First-principles data

The model's 2 Ge atoms bonded to three Ge and one H in the Ge in a stack of GeO2 on Ge(110) was studied in PBEsol on HSE06 geometries (remark: atoms' shifts narrowly missed their lab check; one small model of the interface), where its average initial-state Ge 2p core-level shift relative to the mean binding energy inside the germanium equals -0.30 eV, its minimum initial-state Ge 2p core-level shift relative to the mean line inside the Ge equals -0.31 eV and its maximum initial-state Ge 2p core-level shift relative to the mean line inside the Ge equals -0.29 eV.
Within PBEsol on HSE06 geometries, the model's 8 Ge atoms bonded to four Ge in the Si0.5Ge0.5 in a stack of HfO$_{2}$/SiO$_{2}$ on Si$_{0.5}$Ge$_{0.5}$(001) pseudomorphically strained to Si (remark: atoms' shifts narrowly missed their lab check; one small model of the interface; the alloy is an ordered stand-in) is found to have a mean Ge 2p chemical shift (initial state) from the average binding energy in the bulk-like Si$_{0.5}$Ge$_{0.5}$ region of 0.01 eV, a lower end of the range of initial-state Ge 2p binding energy shifts from the average line inside the Si$_{0.5}$Ge$_{0.5}$ of -0.03 eV and a maximum initial-state Ge 2p binding energy shift relative to the average line inside the Si$_{0.5}$Ge$_{0.5}$ of 0.05 eV.